Crystal & System & Method & Remark & ε$_{⊥}$^S (static, E ⊥ c) & Static relative permittivity ε$_{r}$ along c at constant strain \\
\hline
Zn/Hf co-substituted wurtzite GaN with cation-site fractions of 16.7% Zn and 16.7% Hf & (0001) film at -2% biaxial strain, one quasi-random Ga32Zn8Hf8N48 cell & LDA & not checked against measurements & 10.71 & 12.48 \\
wurtzite GaN with Gd on 8.33% of the cation sites & (0001) film at -2% biaxial strain, one quasi-random Ga44Gd4N48 cell & LDA & not checked against measurements & 10.00 & 11.38 \\
wurtzite Al$_{0.67}$Sc$_{0.33}$N doped with Be on 18.8% of cation sites and charge-compensated by vacancies on 6.25% of the N sites & stress-free, one quasi-random Al23Sc16Be9N45 cell & r2SCAN+rVV10 & - & 9.77 & 15.75 \\
Zn/Si co-substituted wurtzite AlN with cation-site fractions of 8.33% Zn and 8.33% Si & stress-free, one quasi-random Al40Zn4Si4N48 cell & PBEsol & - & 8.66 & 10.23 \\
wurtzite-type GaN with boron substituted on 2.08% of the cation sites & stress-free, one quasi-random Ga47BN48 cell & r2SCAN & not checked against measurements & 9.68 & 10.68 \\
wurtzite ZnO with Mg on 16.7% of the cation sites & stress-free, one quasi-random Zn40Mg8O48 cell & r2SCAN & not checked against measurements & 8.00 & 8.92 \\
wurtzite polymorph of ZnO & (0001) film at 0% biaxial strain & LDA & not checked against measurements & 9.37 & 10.11 \\
wurtzite AlN doped with Be on 6.25% of cation sites and charge-compensated by vacancies on 2.08% of the N sites & stress-free, one quasi-random Al45Be3N47 cell & r2SCAN & - & 7.98 & 9.36 \\
Mg/Ta co-substituted wurtzite AlN with cation-site fractions of 4.17% Mg and 2.08% Ta & stress-free, one quasi-random Al45Mg2TaN48 cell & PBEsol & - & 8.49 & 10.30 \\
wurtzite GaN with Sc on 50% of the cation sites & (0001) film at +2% biaxial strain, one quasi-random Ga24Sc24N48 cell & r2SCAN & not checked against measurements & 11.66 & 18.67 \\
wurtzite-type GaN with scandium substituted on 41.7% of the cation sites & (0001) film at -3% biaxial strain, one quasi-random Ga28Sc20N48 cell & PBEsol & not checked against measurements & 11.12 & 12.73 \\
Mg/Hf co-substituted wurtzite Al$_{0.75}$Sc$_{0.25}$N with cation-site fractions of 2.08% Mg and 2.08% Hf & stress-free, one quasi-random Al34Sc12HfMgN48 cell & LDA & - & 9.53 & 12.88 \\
wurtzite AlN with Ca on 16.7% of the cation sites and Si on 16.7% of the cation sites & (0001) film at +3% biaxial strain, one quasi-random Al32Ca8Si8N48 cell & r2SCAN+rVV10 & not checked against measurements & 10.14 & 10.72 \\
Zn/Ti co-substituted wurtzite GaN with cation-site fractions of 8.33% Zn and 8.33% Ti & (0001) film at -2% biaxial strain, one quasi-random Ga40Zn4Ti4N48 cell & PBEsol & not checked against measurements & 10.60 & 12.59 \\
wurtzite-type AlN with gadolinium substituted on 8.33% of the cation sites & (0001) film at -3% biaxial strain, one quasi-random Al44Gd4N48 cell & PBEsol & not checked against measurements & 8.79 & 10.34 \\
Be,O-codoped wurtzite GaN with 8.33% of the cation sites occupied by Be and 8.33% of the anion sites by O & stress-free, one quasi-random Ga44Be4N44O4 cell & LDA & not checked against measurements & 10.13 & 11.06 \\